formula & system & theory & Br-H bond length of the adsorbed species [Å] \\
\hline
HBr adsorbed on Mo(110) with an N precoverage of 8.0 nm⁻² & supercell area of 1.12 nm² & rev-vdW-DF2 & 1.45 \\
HBr adsorbed on Al-terminated Al3Ti(110) & - & rev-vdW-DF2 & 1.48 \\